First-principles data

Crystal; System; Functional; Hf–Si interatomic distance [Å]; Minimum Hf-N distance [Å]
gaseous Hf(SiCl3)(NMe2)3⁺; doublet, rearranged, cation of: tris(dimethylamido)(trichlorosilyl)hafnium; ωB97X-D3(BJ); 2.670; 1.979